Simulation summary

zinc-blende GaAs (space group F-43m), Mg on Ga's site next to S on As's site, charge 0
functional: r²SCAN
⟨q_Bader⟩ over 3 Ga atoms at 3.0 Å from the defect centre: 0.75 e
⟨q_Bader⟩ over 3 As atoms at 3.2 Å from the defect centre: -0.93 e
⟨q_Bader⟩ over 5 As atoms at 4.1 Å from the defect centre: -0.67 e
⟨q_Bader⟩ over 2 Ga atoms at 4.3 Å from the defect centre: 0.67 e
⟨q_Bader⟩ over 3 As atoms at 4.9 Å from the defect centre: -0.66 e

W substituting for Al at the Σ7 (321)[-111] symmetric tilt grain boundary in CsCl-type NiAl, solute on the roomiest Al site, 0.92 nm² of boundary per solute atom
functional: r²SCAN
remark: not checked against measurements
E_seg relative to a substitutional site in bulk NiAl (negative if bound): -0.44 eV

Ga7AlAs8 (space group No. 216), substitutional Sb impurity at the Ga site (SbGa), ordered alloy, Wyckoff position 4a, coordinated by 4 As at an average distance of 2.46 Å
functional: r²SCAN
Q_Bader(Sb), q = +2: 0.58 e
Q_Bader(Sb), q = +1: 0.58 e
Q_Bader(Sb), q = 0: 0.58 e

amorphous InGaZnO4, reaction In-O + HF → In-F + H-O of one molecule with one In-O bond, lowest found in a search over such bonds
functional: r2SCAN+rVV10
remark: this method missed its lab check on reaction energies; a learned potential made the glass; the search is unsure in glasses with a metal; the attacked bond doesn't fully break
reaction energy ΔE referenced to the isolated molecule and the bare glass, negative if favorable: -1.34 eV

amorphous-phase Ga2O3, O atom (bonded to 3 Ga; 2.41 Å from the defect) at an O vacancy (charge 0; the missing O was bonded to 3 Ga; nearest metals Ga at 1.4 Å, Ga at 1.8 Å, Ga at 2.2 Å, Ga at 2.8 Å and Ga at 3.0 Å)
functional: HSE06 on r2SCAN geometries
remark: such values missed their lab check; a learned potential made the glass
oxygen-17 quadrupolar coupling C_Q: 4.90 MHz

dissociation of adsorbed CH2NH2 into CHNH2* and H* on Al-terminated Ni2Al3(10-11)
functional: rev-vdW-DF2
C–H distance in the transition state, breaking bond: 1.97 Å
magnitude of the imaginary frequency at the transition state in the rigid-slab approximation: 364 cm^-1
transition-state net Bader charge of the adsorbate: -0.89 e
E_ZPE(TS) − E_ZPE(IS): -0.19 eV

amorphous In-Ga-Zn oxide (In:Ga:Zn = 1:1:2), Ga atom (neighbours O at 1.82, 1.85 and 1.86 Å; H at 1.65 Å; nearest metal Ga at 3.01 Å; 1.65 Å from the defect) at an O vacancy holding one H (charge +1; as H on metal; the missing O was bonded to 1 Ga and 2 Zn; nearest metals Ga at 1.9 Å, Zn at 1.9 Å, Zn at 2.5 Å, Ga at 3.3 Å and Zn at 3.4 Å)
functional: r²SCAN
remark: not checked against measurements; a learned potential made the glass; without the cell's charged background, about 0.2 eV higher per unit of positive charge; with the core hole its sign may differ
initial-state Ga 1s core-level binding energy shift relative to the Ga average in the defect-free film: 0.56 eV
initial-state Ga 1s core-level shift (CLS) from the same atom's binding energy in the pristine structure: 0.67 eV

non-crystalline In-Zn oxide of metal composition In:Zn = 1:3, O atom (bonded to 4 Zn; 2.99 Å from the defect) at interstitial H (charge +1; as a hydroxyl; nearest metals Zn at 2.3 Å, Zn at 2.5 Å, Zn at 2.5 Å, Zn at 2.5 Å and In at 2.6 Å)
functional: LAK on r2SCAN geometries
remark: such values missed their lab check; a learned potential made the glass
oxygen-17 quadrupolar coupling C_Q: -1.84 MHz

pentatitanium trisilicide (space group No. 193), Mg diffusion via vacancies, replacing titanium, with a titanium-site vacancy as its partner
functional: r²SCAN
remark: not checked against measurements; a structure wasn't relaxed in its final electronic state
vacancy–solute binding energy, positive for attraction: 0.19 eV

reaction of adsorbed AlI2 with adsorbed CuCl to form adsorbed AlClI2 and an adsorbed copper atom on Al/Cu-terminated η2-CuAl(001), with cell axes ordered b < c < a
functional: harmonic transition-state theory on RPBE//rev-vdW-DF2
log10 of the forward reaction rate per site in s⁻¹ at unit coverages and 200 °C: 8.9
log10 of the forward reaction rate per site in s⁻¹ at unit coverages and 300 °C: 9.6
log10 of the forward reaction rate per site in s⁻¹ at unit coverages and 400 °C: 10.0
log10 kb (s⁻¹ per site, unit coverages) at 300 °C: 10.3

AlAs (space group F-43m) doped with 3.4×10²⁰ cm⁻³ Be occupying 1.56% of the Al sublattice, neutral dopants in a periodic supercell, undoped r2SCAN lattice parameters, without SOC
functional: r²SCAN
remark: not checked against measurements
p/NA: 1

In-Ga-Zn oxide (amorphous, 4:2:3 metal atomic ratio), O atom (bonded to 2 In, 1 Ga and 1 Zn; 3.08 Å from the defect) at an O vacancy with one H 2.2 Å away (charge -1; as H on metal; the missing O was bonded to 1 In, 1 Ga and 2 Zn; the metals nearest to the vacant site are Zn at 1.4 Å, Ga at 1.5 Å, Zn at 2.0 Å, In at 2.4 Å and Zn at 3.4 Å)
functional: r²SCAN
remark: not checked against measurements; a learned potential made the glass; it may ionize in a larger cell; metals trap two of the electrons, and in HSE06 such forms are almost never as stable as charge +1; without the cell's charged background, about 0.2 eV higher per unit of positive charge; with the core hole its sign may differ
initial-state O 1s core-level binding energy shift relative to the O average in the defect-free film: 0.00 eV
initial-state O 1s core-level shift (CLS) from the same atom's binding energy in the pristine structure: -0.19 eV